polar Pca2₁ Hf$_{0.5}$Zr$_{0.5}$O$_{2}$ containing Sr on 3.12% of cation sites together with compensating O-site vacancies on 1.56% of O sites, (001)-oriented film, ε = +3% (biaxial), one Zr$_{16}$Hf$_{15}$SrO$_{63}$ special quasirandom structure, monodomain, x1 along the long cell axis, x3 along P referenced to fluorite
functional: LDA
remark: not checked against measurements
stiffness tensor element c$_{11}$: 229 GPa
stiffness tensor element c$_{22}$: 340 GPa
stiffness tensor element c$_{33}$: 321 GPa
stiffness tensor element c$_{23}$: 102 GPa
stiffness tensor element c$_{13}$: 73 GPa
stiffness tensor element c$_{12}$: 60 GPa

polar Pca2₁ HfO$_{2}$ containing Lu on 6.25% of cation sites together with compensating O-site vacancies on 1.56% of O sites, (001)-oriented film, ε = 0% (biaxial), one Hf$_{30}$Lu$_{2}$O$_{63}$ special quasirandom structure, monodomain, x1 along the long cell axis, x3 along P referenced to fluorite
functional: PBEsol
remark: not checked against measurements
stiffness tensor element c$_{11}$: 375 GPa
stiffness tensor element c$_{22}$: 383 GPa
stiffness tensor element c$_{33}$: 381 GPa
stiffness tensor element c$_{23}$: 129 GPa
stiffness tensor element c$_{13}$: 119 GPa
stiffness tensor element c$_{12}$: 150 GPa

polar Pca2₁ ZrO$_{2}$ containing Ba on 3.12% of cation sites together with compensating O-site vacancies on 1.56% of O sites, (001)-oriented film, ε = -1% (biaxial), one Zr$_{31}$BaO$_{63}$ special quasirandom structure, monodomain, x1 along the long cell axis, x3 along P referenced to fluorite
functional: PBEsol
remark: not checked against measurements
stiffness tensor element c$_{11}$: 378 GPa
stiffness tensor element c$_{22}$: 342 GPa
stiffness tensor element c$_{33}$: 353 GPa
stiffness tensor element c$_{23}$: 121 GPa
stiffness tensor element c$_{13}$: 118 GPa
stiffness tensor element c$_{12}$: 156 GPa

polar orthorhombic (Pca21) Hf0.25Zr0.75O2 with Sc on 6.25% of the cation sites and compensating vacancies on 1.56% of the O sites, stress-free, one quasi-random Zr23Hf7Sc2O63 cell, single domain, axis 1 the long one and 3 along the polarization as counted from fluorite
functional: HSE06
remark: not checked against measurements
stiffness tensor element c$_{11}$: 348 GPa
stiffness tensor element c$_{22}$: 397 GPa
stiffness tensor element c$_{33}$: 399 GPa
stiffness tensor element c$_{23}$: 130 GPa
stiffness tensor element c$_{13}$: 102 GPa
stiffness tensor element c$_{12}$: 135 GPa

La-doped wurtzite Al$_{0.67}$Sc$_{0.33}$N with La on 16.7% of cation sites, (0001)-oriented film at +3% biaxial strain, single Al$_{24}$Sc$_{16}$La$_{8}$N$_{48}$ special quasirandom structure, monodomain
functional: r2SCAN+rVV10
remark: not checked against measurements
stiffness tensor element c$_{11}$: 195 GPa
stiffness tensor element c$_{12}$: 112 GPa
stiffness tensor element c$_{13}$: 109 GPa
stiffness tensor element c$_{33}$: 168 GPa
stiffness tensor element c$_{44}$: 86 GPa

wurtzite AlN with Mg on 16.7% of the cation sites and Si on 16.7% of the cation sites, (0001) film at +2% biaxial strain, one quasi-random Al32Mg8Si8N48 cell, single domain
functional: PBEsol
remark: not checked against measurements
stiffness tensor element c$_{11}$: 314 GPa
stiffness tensor element c$_{12}$: 103 GPa
stiffness tensor element c$_{13}$: 102 GPa
stiffness tensor element c$_{33}$: 267 GPa
stiffness tensor element c$_{44}$: 110 GPa

wurtzite AlN with In on 25% of the cation sites, with the dopants filling whole columns along c, stress-free, Al36In12N48 cell, single domain
functional: PBEsol
remark: not checked against measurements
stiffness tensor element c$_{11}$: 323 GPa
stiffness tensor element c$_{12}$: 129 GPa
stiffness tensor element c$_{13}$: 101 GPa
stiffness tensor element c$_{33}$: 324 GPa
stiffness tensor element c$_{44}$: 89 GPa

B-doped wurtzite GaN with B on 16.7% of cation sites, (0001)-oriented film at +1% biaxial strain, single Ga$_{40}$B$_{8}$N$_{48}$ special quasirandom structure, monodomain
functional: r2SCAN
remark: not checked against measurements; linear only in small strains
stiffness tensor element c$_{11}$: 376 GPa
stiffness tensor element c$_{12}$: 124 GPa
stiffness tensor element c$_{13}$: 95 GPa
stiffness tensor element c$_{33}$: 371 GPa
stiffness tensor element c$_{44}$: 109 GPa